First-principles data

r²SCAN+rVV10 predicts that tetragonal Cu2WS4 (001) covered by tetragonal CuBSe2 (101) has an interfacial work of separation of 0.404 J/m², a minimum interfacial distance of 2.31 Å and an interfacial dipole energy of 0.240 eV.
r²SCAN+rVV10 predicts that fcc Cu (100) covered by B2 TiTc (100), lattice match 4 has an interfacial work of separation of 3.67 J/m², a minimum interfacial distance of 2.43 Å and a work function of TiTc minus that of Cu of -0.463 eV.
r²SCAN+rVV10 gives Pnma SrCaSn(101) on R-3m RbHoSe2(10-11) an interfacial work of separation of 0.515 J/m², a minimum interfacial distance of 3.05 Å and an interfacial dipole energy of 0.864 eV.
r²SCAN+rVV10 gives trigonal Hf2N2S (0001) covered by rhombohedral Bi2Te2Se (0001) an interfacial work of separation of 0.327 J/m², a minimum interfacial distance of 3.34 Å and an interfacial dipole energy of -0.213 eV.
r²SCAN+rVV10 predicts that trigonal Pr2O2Se (0001) covered by monoclinic Ta2Se3 (10-1) (remark: this method failed a lab check: work of separation) has an interfacial work of separation of 0.803 J/m².
r²SCAN+rVV10 gives pyrochlore Bi2Ru2O7 (111) covered by rhombohedral PdCoO2 (0001) an interfacial work of separation of 3.12 J/m² and a minimum interfacial distance of 1.99 Å.
r²SCAN+rVV10 gives tetragonal Zr2Si (101) covered by orthorhombic Ru2Si (001), lattice match 3 an interfacial work of separation of 4.22 J/m², a minimum interfacial distance of 2.37 Å and a work function of Ru2Si minus that of Zr2Si of 1.37 eV.
r²SCAN+rVV10 gives trigonal ZrSe2 (0001) covered by orthorhombic Sr2PdO3 (101) an interfacial work of separation of 0.771 J/m² and a minimum interfacial distance of 3.12 Å.
r²SCAN+rVV10 gives a film of Ni (111) on ε-TaN-structured TaN (11−20) an interfacial work of separation of 2.95 J/m², a Wad (capped at 2γ_metal) of 2.95 J/m², a contact angle θ of 78.7 deg and an equilibrium interfacial distance d0 of 1.85 Å.
r²SCAN+rVV10 gives P6/mmm BaAg5(10-10) on Fdd2 Y3Ge5(010) an interfacial work of separation of 1.58 J/m², a minimum interfacial distance of 2.53 Å and a work function of BaAg5 minus that of Y3Ge5 of 0.467 eV.
r²SCAN+rVV10 predicts that Fd-3m PrMg2(110) on Fm-3m Cu(111), fit 2 has an interfacial work of separation of 2.42 J/m², a minimum interfacial distance of 2.58 Å and a work function of PrMg2 minus that of Cu of -1.75 eV.
r²SCAN+rVV10 predicts that monoclinic TiS3 (001) covered by tetragonal YPO4 (110) has an interfacial work of separation of 0.299 J/m², a minimum interfacial distance of 2.84 Å and an interfacial dipole energy of 0.529 eV.
r²SCAN+rVV10 predicts that hexagonal WSe2 (0001) covered by sulvanite-type Cu3TaTe4 (110) has an interfacial work of separation of 0.261 J/m², a minimum interfacial distance of 2.43 Å and an interfacial dipole energy of 0.446 eV.
r²SCAN+rVV10 gives I4/mmm SrO2(001) on I4/mmm Ba2SnO4(001) an interfacial work of separation of 0.550 J/m², a minimum interfacial distance of 2.53 Å and an interfacial dipole energy of 0.317 eV.
r²SCAN+rVV10 predicts that Ibam SiSe2(010) on P21/c SrBiO3(010) has an interfacial work of separation of 0.300 J/m², a minimum interfacial distance of 3.09 Å and an interfacial dipole energy of -0.226 eV.
r²SCAN+rVV10 gives monoclinic Y2SiO5 (20-1) covered by L12 Ni3Si (100) (remark: this method failed a lab check: work of separation) an interfacial work of separation of 1.49 J/m².